First-principles data

ZrNbMo2Cr4C4 (I4mm, #107) (under an applied pressure of 5 GPa) was studied in MS1, where its density of states within about 0.4 eV of the Fermi level equals 0.580 states/eV per atom.

Within PBEsol, Ni2CuSn (P4/mmm, #123) is found to have an elastic constant C13 of 145.6 GPa, an elastic constant C33 of 231.5 GPa, an elastic constant C44 of 88.13 GPa, a Poisson's ratio (Hill average) of 0.326, a longitudinal speed of sound in a polycrystal of 5.202 km/s and a transverse speed of sound in a polycrystal of 2.642 km/s.